{"compound": "ordered AgGaS0.5Te1.5", "space_group": "C2", "method": "DFT-r2SCAN", "volume [Å³/atom]": 28.1}
{"compound": "Ti2RuZn", "space_group": "P4/mmm", "system": "+1% uniaxial strain along [001]", "method": "DFT-HSE06", "density of states within about 0.2 eV of the Fermi level [states/eV per atom]": 0.252, "mean Fermi velocity [10⁵ m/s]": 3.441, "energy relative to the unstrained cell [meV/atom]": 0.676, "uniaxial stress, positive in tension [GPa]": 1.437}
{"compound": "Li2SnPbSe3", "space_group": "Cm", "method": "DFT-HSE06", "volume [Å³/atom]": 25.4}
{"compound": "RbHg2InSe4", "space_group": "I222", "method": "DFT-r2SCAN", "static permittivity": 8.5}
{"compound": "KLi2AcAs2", "space_group": "C2/m", "method": "DFT-HSE06", "theoretical band gap [eV]": 1.57}
{"compound": "Ce3Ni2O6", "space_group": "I4/mmm", "method": "MACE-MPA-0 (machine-learned potential)", "volume [Å³/atom]": 13.3}
{"compound": "ordered Cs0.5Rb0.5VN2", "space_group": "F-43m", "system": "ε_[110] = +1%, uniaxial", "method": "DFT-HSE06", "theoretical smallest direct gap [eV]": 1.288, "energy relative to the unstrained cell [meV/atom]": 0.726, "uniaxial stress, positive in tension [GPa]": 1.339}
{"compound": "Sn4S2SeTe", "space_group": "P4mm", "system": "on the lattice of Pb4S2SeTe", "method": "DFT-r2SCAN", "mean distance to the nearest neighbour [Å]": 2.758, "mean distance from the Sn site to its 6 nearest neighbours [Å]": 3.124}
{"compound": "RbKNaTaSe4", "space_group": "I-4", "method": "N12", "volume [Å³/atom]": 34.4}
{"compound": "Sr2Y2O5", "space_group": "C2/m", "method": "DFT-HSE06", "volume [Å³/atom]": 16.0}
{"compound": "AgSn2", "space_group": "Fm-3m", "system": "+1.6% biaxial strain parallel to (111)", "method": "DFT-PBEsol", "lowest optical phonon at the zone centre (negative if imaginary) [cm⁻¹]": 91.46}
{"compound": "Cs2PbZn2Te4", "space_group": "C2/m", "method": "DFT-PBEsol", "remark": "without LO-TO splitting", "top optical phonon [cm-1]": 193}
{"compound": "Ag3Al", "space_group": "Cmmm", "system": "in the Zn3Al lattice", "method": "PET-MAD-S 1.6 (machine-learned potential)", "lowest optical phonon at the zone centre (negative if imaginary) [cm⁻¹]": 57.32}
{"compound": "ordered Cs1.5Li1.5P", "space_group": "R-3m", "method": "DFT-PBEsol", "bulk modulus [GPa]": 17}
{"compound": "AgInGeSe4", "space_group": "I-4", "system": "ε_[001] = +1.5%, uniaxial", "method": "r2SCAN+D3(BJ)", "theoretical smallest direct gap [eV]": 1.374}
{"compound": "Cu2ZnZrSe4", "space_group": "I-42m", "system": "+3% shear strain between [001] and [100]", "method": "DFT-PBEsol", "remark": "without LO-TO splitting", "top optical phonon [cm-1]": 262}
{"compound": "In2Ga4N4SbAs", "space_group": "C2", "method": "DFT-HSE06", "density of states within about 0.4 eV of the Fermi level [states/eV per atom]": 0.144}
{"compound": "SrNiAuCd", "space_group": "R3m", "system": "+4.5% biaxial strain in the (11-20) plane", "method": "DFT-r2SCAN", "remark": "doubtful", "energy relative to the unstrained cell [meV/atom]": 18.31}
{"compound": "Ga6AlP5As2", "space_group": "R3m", "method": "DFT-HSE06", "theoretical band gap [eV]": 2.02}
{"compound": "CoPt3O6", "space_group": "Cmmm", "system": "at 2 GPa", "method": "DFT-HSE06", "remark": "not the ground state", "volume [Å³/atom]": 10.9}
{"compound": "Li2HgSiSSe3", "space_group": "Cm", "method": "DFT-HSE06", "theoretical smallest direct gap [eV]": 2.410}
{"compound": "SrMgCu2", "space_group": "R3m", "method": "DFT-r2SCAN", "energy of formation [eV/atom]": -0.01}
{"compound": "ordered MgS0.8Se0.2", "space_group": "I4/mmm", "method": "SG4", "volume [Å³/atom]": 17.8}
{"compound": "LiTl", "space_group": "Pm-3m", "method": "DFT (LDA)", "energy of formation [eV/atom]": -0.31, "experiment": "formation enthalpy = -53.6 kJ/mol (B2)"}